Computed values

## Si(100)-(2×1) slab fully F-capped at the dimers, one F per dimer atom, etch step (*Si)2SiF2 → the surface without it + SiF2(g) (SiF2 leaving; once the site has reacted with 1 F2), 1.18 nm² surface cell
transition-state theory on HSE06-D3(BJ)//r²SCAN+rVV10 with a ωB97M-V cluster correction results
remark: r2SCAN+rVV10 missed its lab check on barriers; the products lie above the transition state; the saddle may be that of another motion
lg(k/s⁻¹) for passage over the barrier at 25 °C: -30.2
lg(k/s⁻¹) for passage over the barrier at 250 °C: -10.6
lg(k/s⁻¹) for passage over the barrier at 600 °C: -0.2